First-principles data

[PBEsol on HSE06 geometries] monoclinic HfO2, Zr on the Hf site paired with Nb on the Hf site (Zr_Hf–Nb_Hf), charge -1, spin 1, about C1 symmetry, nucleus: O with 3 Hf at 2.12 to 2.20 Å and 1 Nb at 2.25 Å, 2.25 Å from the atom with the most spin: isotropic ¹⁷O hyperfine coupling a = 1.94 MHz, axial ¹⁷O hyperfine coupling b (A∥ = a + 2b) = 1.04 MHz, quadrupole coupling eQVzz/h of ¹⁷O = -1.18 MHz, net spin on the atom (in its Voronoi cell) = 0.050 electrons
[r2SCAN + transition-state theory] hydrogen interstitial defect in amorphous In-Ga-Zn oxide of metal composition In:Ga:Zn = 1:3:6, 154-atom cell, configuration 4 (remark: a learned potential made the glass; the activation energy is too high, to judge by measurements): log10 of the defect's diffusivity in cm²/s (charge +1, at 100 °C) = -13.8
[DD-PBE0 on HSE06 geometries] corundum (Al2O3), Zr on the Al site paired with Cl on the O site (Zr_Al–Cl_O), charge 0, spin 1, about C1 symmetry, nucleus: Al with 6 O at 1.85 to 2.01 Å, 3.47 Å from the atom with the most spin (remark: the ground state is unsure; the isotropic part lacks core polarization): isotropic ²⁷Al hyperfine coupling a = 11.0 MHz, axial ²⁷Al hyperfine coupling b (A∥ = a + 2b) = 0.76 MHz
[binary-encounter-Bethe (BEB) theory on Hartree-Fock orbitals with an ωB97M-V threshold] gaseous SiCl3(OH), name: trichloro(hydroxy)silane (remark: this method missed its lab check): peak total electron-impact ionization cross section = 12.6 Å²
[rev-vdW-DF2] Co/Si-terminated CoSi2(110) with one Co atom 3.8 Å below the surface replaced by In: height of In above the clean surface's top atoms = -3.46 Å, displacement of In from the lattice site = 0.33 Å, distance from In to the nearest Si = 2.65 Å, Bader charge of In = 0.01 e, largest displacement of a host atom = 0.64 Å
[RPBE//rev-vdW-DF2] Ru/Si-terminated CsCl-type RuSi(110) precovered with 14.4 Si per nm², with SiH2I2 adsorbed, slab cell with a surface area of 0.97 nm² (remark: the same calculation in rev-vdW-DF2 missed its lab check on clean surfaces): adsorption energy (negative if bound) = 0.22 eV
[transition-state theory on r2SCAN+rVV10] one Se atom on free-standing graphene with a four-atom hole (one C and its three neighbours) (remark: not checked against measurements; bonds of the sheet break open; a lower site may be missing; only between two bound sites, not for getting free; rough, by a factor of ten or more; no tunnelling): log10 of the rate of crossing the barrier through the sheet in s⁻¹ (from where it lands, 25 °C) = 5.6, log10 of the prefactor for crossing the barrier through the sheet in s⁻¹ (from where it lands, 25 °C) = 12.4, log10 of the rate of crossing the barrier through the sheet in s⁻¹ (from where it lands, 400 °C) = 9.4, log10 of the prefactor for crossing the barrier through the sheet in s⁻¹ (from where it lands, 400 °C) = 12.4
[PBEsol on HSE06 geometries] 2H-AlN, Ga on the Al site paired with B on the Al site (Ga_Al–B_Al), charge +1, spin 1/2, about C1 symmetry, nucleus: Al with 4 N at 1.86 to 1.88 Å, 1.88 Å from the atom with the most spin, the lower in isotropic coupling's size of 2 such (remark: the sign means little, as η is near 1): quadrupole coupling eQVzz/h of ²⁷Al = 2.95 MHz
[rev-vdW-DF2] clean (001) surface of monoclinic ZrO2, ordered monolayer of the alcohol C8H18O (R-OH → RO* + H*, R = octyl, H* on a surface anion), 3.73 molecules/nm², 1 per cell (remark: this kind of calculation missed its lab check; such tilts were far too large): tilt of the tails from the surface normal = 50 degrees
[G0W0@ωB97X-D3(BJ)//ωB97X-D3(BJ)] gaseous SiH3(hmds), name: (bis(trimethylsilyl)amino)silane: binding energy of occupied level 7 (counted from the highest, with levels of like energy grouped) = 12.7 eV, binding energy of occupied level 8 (counted from the highest, with levels of like energy grouped) = 13.5 eV, binding energy of occupied level 9 (counted from the highest, with levels of like energy grouped) = 13.8 eV, binding energy of occupied level 10 (counted from the highest, with levels of like energy grouped) = 14.3 eV, binding energy of occupied level 11 (counted from the highest, with levels of like energy grouped) = 14.7 eV, binding energy of occupied level 12 (counted from the highest, with levels of like energy grouped) = 15.0 eV
[r2SCAN with HSE06 band edges] luzonite Ga0.75Al0.25As, Sn on the As site (Sn_As), chemically ordered alloy (remark: this method missed its lab check on levels): zero phonon line (electron capture at charge 0) = 1.24 eV
[LAK on r2SCAN geometries] GaAs (F-43m) with Y on 6.25% of the Ga sites (1.4×10²¹ cm⁻³), periodic array of neutral dopants, at the undoped r2SCAN lattice, no spin-orbit coupling (remark: not checked against measurements): mean energy of the lowest Y d level in the conduction band (above the valence band edge) = 2.60 eV, bottom of the lowest Y d level in the conduction band (above the valence band edge) = 2.03 eV, top of the lowest Y d level in the conduction band (above the valence band edge) = 3.27 eV, filling of the lowest Y d level in the conduction band = 0.0 %, share on Y of the lowest Y d level in the conduction band = 39 %
[rev-vdW-DF2] Rh(cyclo[CCH2CH2CHCHCH2CH2CH])(C5H5)/Rh(100) (remark: an adsorbate's ring lies on the surface, and has nearly left its metal): shortest bond from adsorbate Rh to surface Rh = 2.63 Å, shortest bond from adsorbate C to surface Rh = 2.04 Å, shortest bond from adsorbate H to surface Rh = 1.95 Å, longest C-C bond length within the adsorbate = 1.55 Å, longest Rh-C bond length within the adsorbate = 2.52 Å, C-H bond length within the adsorbate = 1.14 Å
[DFT (r2SCAN)] amorphous In-Zn oxide (In:Zn = 1:2), O atom (bonded to 2 In and 2 Zn; 2.54 Å from the defect) at an O vacancy (charge 0; the missing O was bonded to 2 In and 2 Zn; nearest metals Zn at 2.1 Å, Zn at 2.2 Å, In at 2.3 Å, In at 2.6 Å and Zn at 3.3 Å) (remark: such values missed their lab check; a learned potential made the glass; the sign means little, as η is near 1): quadrupole coupling C_Q of ¹⁷O = 2.85 MHz, field-gradient asymmetry η = 0.97
[r2SCAN on r2SCAN+rVV10 geometries] GaAs(110), with one OH on each top Ga and one H on each top As, surface O atom (bonded to Ga, and to Si of the adsorbate; 0.1 Å below the adsorbate-free surface's top heavy atom) beside the adsorbed product of the step O-H* + SiH3(NiPr2) → O-SiH3* + HNiPr2, coverage 0.74 per nm² (remark: the surface is metastable, as it has a lower form; the product may have lower forms): Bader charge of O (ground state) = -1.48 e, Bader charge of O (with the core hole, counting its charge) = -0.87 e
[DFT (PBEsol)] perovskite BaZrO3 with 1 Zr substituting for Ba and 1 Ba vacancy per 8 formula units, minimum-energy configuration among those tried, full stress relaxation, space group 25, pseudocubic axes a ≤ b ≤ c (remark: not checked against measurements; the cell is polar, so this may be a frozen ferroelectric's response; includes local shifts around the defects): ionic polarization from formal charges = 23.5 μC/cm²